Simulation summary

* Sr2TiSnO6(100) surface (space group #87), 11.2 Å thick: PBEsol calculated smallest direct gap 2.736 eV